DFT (LDA) run on L21 AlFeCo₂, manganese replacing cobalt (Mn_{Co}), 1 out of 16 finished: near-Fermi-level density of states (DOS, window half-width ≈ 0.4 eV) = 0.738 states/eV per atom, spin polarization near E_F = -23.82 %, total magnetic moment per cell = 37.27 μB, maximum site-projected spin moment = 2.654 μB
DFT-r2SCAN run on WTi₄Hf [Cmmm, #65] finished: density ρ = 8.555 g/cm3, mean NN distance = 2.751 Å, lattice parameter along the a axis = 4.677 Å, unit-cell parameter b = 14.35 Å, unit cell dimension c = 3.203 Å, average distance d_avg from Ti to the 12 nearest atoms = 2.973 Å
DFT-r2SCAN run on RuIr₂TaSi₂ [I4mm, #107] finished: density ρ = 14.62 g/cm3, mean NN distance = 2.533 Å, lattice parameter along the a axis = 4.062 Å, unit cell dimension c = 19.89 Å, average distance d_avg from Ru to the 13 nearest atoms = 2.710 Å, average distance d_avg from Ir to the 13 nearest atoms = 2.737 Å
r2SCAN+SOC run on Pd₂Ta(001) surface [I4/mmm, #139], thickness t = 12.5 Å finished: near-Fermi-level density of states (DOS, window half-width ≈ 0.2 eV) = 0.617 states/eV per atom